r2SCAN on r2SCAN+rVV10 geometries predicts that a free-standing (110) slab of tetragonal (P42/nmc) ZrO₂ with 3 cation layers (indexed with a = 3.6 Å, b = 3.6 Å, c = 5.2 Å, no adsorbates) (remark: not checked against measurements) has a bulk energy of the parent phase with respect to monoclinic P21/c bulk of 79.8 meV per cation. one-shot HSE06 on r2SCAN+rVV10 orbitals and geometries gives a freestanding Hf₀.₅Zr₀.₅O₂ membrane with (011) faces and 8 cation layers, derived from the polar oIII polymorph (Pca2_1) (polar along c, alternating Hf/Zr cation planes, lateral lattice relaxed (areas as cut), bare surfaces named after the polarization direction as cut) (remark: not checked against measurements) a bulk energy of the parent phase with respect to monoclinic P21/c bulk of 66.1 meV per cation.